Simulation summary

DFT-PBEsol predicts that neutral $\mathrm{v_{Si}}$ (next to 1 Ge and 3 Si) in ordered Si$_{0.5}$Ge$_{0.375}$Sn$_{0.125}$ (space group P3m1) (32-atom cell) has a density of electronic states g(E) within roughly 0.4 eV on either side of the Fermi level of 0.192 states/eV per atom.
PBE+D3(BJ) gives $\mathrm{Nb_{Hf}}$ in ZrHfS$_{3}$Te (space group P3m1) (1 in 4) (remark: doubtful) a density of electronic states g(E) within roughly 0.4 eV on either side of the Fermi level of 0.332 states/eV per atom.
PBE+D3(BJ) predicts that $\mathrm{Bi_{Si}}$ (8-fold site) in Mg$_{4}$LaSi$_{3}$ (space group P4/mmm) (1 in 12) has a density of electronic states g(E) within roughly 0.4 eV on either side of the Fermi level of 0.299 states/eV per atom.
LAK gives $\mathrm{Hf_{Ta}}$ in ditantalum silicide (space group I4/mcm) (25% Hf) a density of electronic states g(E) within roughly 0.4 eV on either side of the Fermi level of 0.491 states/eV per atom.
DFT (LDA) gives Cd substituting for Sn (5-fold site) in NaSn5 (space group P-421m) (10% Cd) a density of electronic states g(E) within roughly 0.4 eV on either side of the Fermi level of 0.452 states/eV per atom.
PW91 gives TaNbAsP (space group Imm2) a density of electronic states g(E) within roughly 0.4 eV on either side of the Fermi level of 0.230 states/eV per atom.
DFT-PBE gives Mg$_{3}$AsBi (space group Pmm2) a density of electronic states g(E) within roughly 0.4 eV on either side of the Fermi level of 0.084 states/eV per atom and a maximum zone-centre phonon frequency ω$_{max}$ of the modelled cell of 297.9 cm⁻¹.
optB88-vdW gives $\mathrm{In_{Ga}}$ in ordered Ga$_{0.5}$Al$_{0.5}$ (space group Aem2) (1 in 16) a density of electronic states g(E) within roughly 0.4 eV on either side of the Fermi level of 0.213 states/eV per atom.
vdW-DF-cx gives VMo$_{3}$S$_{8}$ (space group Pmm2) a density of electronic states g(E) within roughly 0.4 eV on either side of the Fermi level of 0.243 states/eV per atom.
rSCAN gives a neutral Au-on-In antisite in AuIn2Sb2 (space group P-1) (30-atom cell) a density of electronic states g(E) within roughly 0.4 eV on either side of the Fermi level of 0.359 states/eV per atom.
DFT-PBEsol gives Pb substituting for Sr in Sr2HfRuO6 (space group I4/m) (1 in 6) (remark: doubtful) a density of electronic states g(E) within roughly 0.4 eV on either side of the Fermi level of 0.300 states/eV per atom, a spin polarization around the Fermi energy of -61.72 % and a total magnetization of the cell of 6 μ_B.
DFT-PBE gives $\mathrm{Li_{Ni}}$ in CsCl-type nickel monoaluminide (1 in 16) a density of electronic states g(E) within roughly 0.4 eV on either side of the Fermi level of 0.413 states/eV per atom.
rVV10 gives MoW$_{5}$NbTa (space group R3m) a density of electronic states g(E) within roughly 0.4 eV on either side of the Fermi level of 0.442 states/eV per atom.
WC gives $\mathrm{Nb_{V}}$ in MoPt2-type Ni$_{2}$V (under -0.5% of biaxial strain in the (100) plane, 11.1% Nb) a density of electronic states g(E) within roughly 0.4 eV on either side of the Fermi level of 0.842 states/eV per atom.
DFT (LDA) gives Ti$_{2}$CN (space group Pmmm) a density of electronic states g(E) within roughly 0.4 eV on either side of the Fermi level of 0.317 states/eV per atom.
DFT-PBEsol gives OsTiP (space group P31m) a density of electronic states g(E) within roughly 0.4 eV on either side of the Fermi level of 0.618 states/eV per atom.
WC predicts that B2 AgGd has a density of electronic states g(E) within roughly 0.4 eV on either side of the Fermi level of 1.902 states/eV per atom, a spin polarization around the Fermi energy of -46.33 % and a max. atomic spin moment m$_{s}$ of 6.996 μ_B.
MS2 gives a neutral Sr vacancy in SrAlSi (space group P-6m2) (24-atom cell) a density of electronic states g(E) within roughly 0.4 eV on either side of the Fermi level of 0.347 states/eV per atom.
DFT-PBE gives LiPtF6 (space group R-3) (remark: doubtful) a density of electronic states g(E) within roughly 0.4 eV on either side of the Fermi level of 0.608 states/eV per atom.
DFT-PBEsol predicts that $\mathrm{Cl_{Te}}$ (site 2 of 2) in tetraindium tritelluride (space group R$\bar{3}$m) (8.33% Cl) has a density of electronic states g(E) within roughly 0.4 eV on either side of the Fermi level of 0.414 states/eV per atom.
RPBE predicts that neutral $\mathrm{Au_{Sn}}$ in SnIn$_{3}$Au$_{2}$ (space group R3m) (24-atom cell) (remark: doubtful) has a density of electronic states g(E) within roughly 0.4 eV on either side of the Fermi level of 0.335 states/eV per atom.
DFT-PBEsol gives Nb5Se4 (space group I4/m) a density of electronic states g(E) within roughly 0.4 eV on either side of the Fermi level of 0.533 states/eV per atom.
DFT-PBEsol predicts that neutral $\mathrm{v_{Si}}$ (7-fold site) in Al$_{8}$C$_{3}$Si$_{3}$ (space group P$\bar{1}$) (28-atom cell) has a density of electronic states g(E) within roughly 0.4 eV on either side of the Fermi level of 0.265 states/eV per atom.
DFT-PBE gives $\mathrm{P_{N}}$ in titanium(III) nitride (1 in 16) a density of electronic states g(E) within roughly 0.4 eV on either side of the Fermi level of 0.445 states/eV per atom.